CsLa₂I₇ (Cmmm, no. 65), (130)-oriented surface by band alignment in G0W0 (on r2SCAN's bands) (remark: about 0.5 eV more on a face of like energy; the crystal distorts in a learned potential) -> G0W0 electron injection barrier from rutile TiO₂ at the most stable face 1.06 eV